{"compound": "Mg/Ge co-doped rocksalt GaN with 16.7% Mg and 16.7% Ge on the cation sites", "system": "zero external stress, random alloy modelled by one Ga₃₂Mg₈Ge₈N₄₈ SQS", "method": "r²SCAN", "remark": "the same calculation in r2SCAN+rVV10 missed its lab check", "energy relative to the wurtzite phase [meV per formula unit]": 709.9}
{"compound": "(0001) surface of β-Si₃N₄ bearing 6.0 NH₂ and 6.0 NH per square nanometer", "system": "band of the symmetric N-H stretch of weakly hydrogen-bonded NH2 bonded to Si (one mode per cell) at the reacting site after the step N-H* + Ru(EtCp)(dmpd) → N-Ru(EtCp)* + Hdmpd (dmpd = 2,4-dimethylpentadienyl), 1.5 nm² surface cell", "method": "rev-vdW-DF2", "remark": "not checked against measurements; the product may have lower forms", "infrared intensity (per cell, field normal to the surface) [km/mol]": 21}
{"compound": "HfO2", "space_group": "Pca21", "system": "Ti on Hf's site next to interstitial O, charge -1, spin 1/2, about C1 symmetry, nucleus: O with 1 Ti at 1.92 Å, 1 O at 2.02 Å and 2 Hf at 2.08 to 2.39 Å, part of the defect, 2.02 Å from the atom with the most spin", "method": "r2SCAN on HSE06 geometries", "remark": "this charge is never the stable one; the electron may be partly the host's own; in a test radical the isotropic part was over 25% off the all-electron value", "isotropic ¹⁷O hyperfine coupling a [MHz]": -93.8, "axial ¹⁷O hyperfine coupling b (A∥ = a + 2b) [MHz]": -61.5}
{"compound": "normal Si-Si bond close to the SiO₂/Si₀.₅Ge₀.₅(001) interface, with the Si₀.₅Ge₀.₅ relaxed", "system": "0.7 Å into the Si0.5Ge0.5 from interface 2, total charge +1, reaction: Si-H-Si → Si-Si + H on a nearby anion", "method": "HISS + transition-state theory with a kT/h prefactor", "remark": "one path at one site in one model; the products have a lower arrangement; not checked against measurements", "log10 of the zero-point-corrected reverse rate per second (at 125 °C)": -5.3, "log10 of the zero-point-corrected reverse rate per second (at 400 °C)": 2.4}
{"compound": "gold (Au)", "space_group": "Fm3̄m, No. 225", "system": "Ni diffusing by the vacancy mechanism, substituting for Au, as a complex with a vacant Au site", "method": "r²SCAN", "remark": "not checked against measurements", "migration barrier (in all three dimensions) [eV]": 0.68, "top of the highest hop in which the guest moves (above the lowest guest-vacancy pair) [eV]": 0.68, "solute-vacancy binding energy (positive if they attract) [eV]": 0.02}
{"compound": "aluminum nitride (AlN)", "space_group": "P6₃mc, No. 186", "system": "interstitial C at the ⟨a+c⟩ mixed TD, 1/3⟨11-23⟩(11̄00) slip system, dislocation line along [0001], lowest-energy core configuration found, 1 defect per 10.0 Å of dislocation length", "method": "HSE06 on r2SCAN geometries", "remark": "the same calculation in r2SCAN missed its lab check in Si; may not be converged with the cell's size", "binding energy to the dislocation (positive if they attract, charge 0) [eV]": 4.86, "binding energy to the dislocation (positive if they attract, charge +2) [eV]": 5.58, "binding energy to the dislocation (positive if they attract, charge -1) [eV]": 5.38, "binding energy to the dislocation (positive if they attract, charge -2) [eV]": 6.05}
{"compound": "(111)-oriented germanium in which every top surface atom carries one H atom", "system": "etch step (*Ge)SiHCl2 + HF(g) → *GeH + SiHCl2F(g) (HF breaking the last Si-Ge back bond), cell area 1.25 nm²", "method": "r2SCAN+rVV10", "remark": "its k-points omit Γ, so the gap may be too wide", "lowest unoccupied level of the slab (after the step, with any gaseous product gone, relative to vacuum) [eV]": -3.20}
{"compound": "Ba- and W-codoped o-HfO₂ (Pca2₁), Ba at 6.25% and W at 6.25% of the cation sublattice", "system": "σ = 0, Hf₂₈Ba₂W₂O₆₄ SQS (one configuration), monodomain, direction 1 = longest axis, direction 3 = +P defined from the fluorite structure", "method": "PBEsol", "remark": "not checked against measurements; uncertain, as one strain is very soft", "piezoelectric constant d33 [pm/V]": -2.9, "piezoelectric constant d31 [pm/V]": -7.4, "piezoelectric constant d32 [pm/V]": -0.5, "piezoelectric constant d15 [pm/V]": -3.6, "piezoelectric constant d24 [pm/V]": 8.7}
{"compound": "solid Hg(S2CNMe2)2", "system": "molecular crystal in the C2/c structure, primitive cell of 2 formula units", "method": "r2SCAN-D4//rev-vdW-DF2", "remark": "the same calculation in rev-vdW-DF2 missed its lab check on differences between like compounds; melting and decomposition are ignored; this method overstates metal-organics' vapor pressures, on average over tenfold; the molecule's bonding changes as it leaves the crystal; a very soft mode may overstate the entropy and pressure", "log10 of the vapor pressure in Pa (25 °C)": -7.4, "log10 of the vapor pressure in Pa (175 °C)": 1.2, "log10 of the vapor pressure in Pa (225 °C)": 2.9, "log10 of the vapor pressure in Pa (275 °C)": 4.3, "sublimation temperature at a vapor pressure of 1 Torr [K]": 473}
{"compound": "amorphous As2Se3", "system": "one Ar atom, at one cell's lowest site, centred 2.85 Å from the nearest atom of the undisturbed glass, closest contact Ar to As 3.40 Å", "method": "r2SCAN on r2SCAN+rVV10 geometries", "remark": "not checked against measurements; a learned potential made the glass", "solution energy (from the free gas, negative if bound) [eV]": 0.17}
{"compound": "bare TiN(111), ending in Ti", "system": "etch step HF(g) → F (on 3 Ti) + H (on 3 Ti) (HF breaking its H-F bond), 0.93 nm² cell", "method": "RPBE//r2SCAN+rVV10", "remark": "not checked against measurements; its electronic state is in doubt; r2SCAN+rVV10's magnetism here may be an artefact", "activation barrier (from the adsorbed state) [eV]": 0.02, "transition-state energy (relative to the separated reactants) [eV]": -0.17, "reverse barrier [eV]": 2.89}
{"compound": "Mn-decorated Σ3(111)/[11̄0] coherent twin GB in fcc-Ir", "system": "replacing Ir, 1.3 solute atoms per nm²", "method": "PBEsol + Landauer transport", "remark": "the same calculation in r2SCAN missed its lab check on pure metals' clean boundaries; what a magnetic solute adds depends strongly on the functional; may not be converged", "specific resistance added to the clean boundary's [fΩ m²]": 0.0561, "specific resistance [fΩ m²]": 0.153, "mean electron reflection probability [%]": 22.6, "Landauer conductance per area [×10¹⁵ S/m²]": 1.482}
{"compound": "copper dialuminide (CuAl₂)", "space_group": "I4/mcm, No. 140", "system": "brittle cleavage parallel to the (100) crystallographic plane, C16, cut sharing the atoms of one plane between the two halves, Al outermost on each", "method": "r²SCAN", "remark": "this cut was chosen for its relaxed work, and a flat one may break fewer bonds", "rigid separation energy (at a rigid opening of 1.05 Å) [J/m²]": 1.614, "rigid separation energy (at a rigid opening of 1.4 Å) [J/m²]": 2.114, "rigid separation energy (at a rigid opening of 1.9 Å) [J/m²]": 2.578, "rigid separation energy (at a rigid opening of 2.6 Å) [J/m²]": 2.957, "rigid separation energy (at a rigid opening of 3.6 Å) [J/m²]": 3.192, "rigid separation energy (rigidly separated, far apart) [J/m²]": 3.314}
{"compound": "CH₃OH* → CH₃* + OH* on the Ru(0001) surface with 1.3 PhEt nm⁻² preadsorbed", "system": "1.59 nm² cell, PhEt: ethylbenzene", "method": "harmonic transition-state theory on r2SCAN+rVV10//rev-vdW-DF2", "remark": "the same calculation in rev-vdW-DF2 missed its lab check on clean surfaces' barriers; only an estimate, as no saddle converged", "log10 of the forward rate constant in s⁻¹ (200 °C)": 1.1, "log10 of the forward rate constant in s⁻¹ (300 °C)": 3.0, "log10 of the forward rate constant in s⁻¹ (400 °C)": 4.3, "log10 of the backward rate constant in s⁻¹ (300 °C, per site at unit coverages)": -5.9, "log10 of the reaction probability per collision from the gas (300 °C, if the layer doesn't block it)": -6.8}
{"compound": "gallium(III) arsenide (GaAs)", "system": "Ga-site W (W_Ga), neutral charge state with 1 unpaired electron", "method": "HSE06", "remark": "from a small supercell, whose images affect the defect strongly; the force constants are rough", "stretching force constant between W and As (the 4 nearest As) [eV/Å²]": 10.5}
{"compound": "third transition state in the aqueous cleavage of the Si-Si bond of Si(OH)3-Si(SiH3)2GeH3 (a cluster model of SiGe) by F⁻", "system": "3 further explicit waters, etchant at 1 mol/L, associative path; at this point: H transfer", "method": "B3LYP-D4/C-PCM", "Si-Si distance (bond to the leaving group) [Å]": 4.012, "magnitude of the imaginary frequency [cm-1]": 1554}